First-principles data

a Si dangling bond bonded to three C atoms near the interface between nitrided SiO₂ and the polar faces of 4H-SiC (0.7 Å into the 4H-SiC from interface 1, the Si face, (0001), of 4H-SiC against nitrided SiO2, total charge +1, reaction: Si-H + H in a bond of the channel → bare Si + H2) was studied in r2SCAN + transition-state theory with a kT/h prefactor (remark: one path at one site in one model; the bonds that change differ from those named; the same calculation in HSE06 missed its lab check), where its log10 of the zero-point-corrected forward rate per second (at 125 °C) equals 6.7, its log10 of the zero-point-corrected forward rate per second (at 400 °C) equals 9.5, its log10 of the zero-point-corrected reverse rate per second (at 125 °C) equals -0.9 and its log10 of the zero-point-corrected reverse rate per second (at 400 °C) equals 5.0.